Calculated properties

glassy In2O3, In atom (bonded to 5 O at 2.02 to 2.49 Å), defect-free, melt-quenched sample 2
functional: LAK on r2SCAN geometries
remark: such values missed their lab check, which had only other elements; a learned potential made the glass
¹¹⁵In NQCC (C_Q): -262 MHz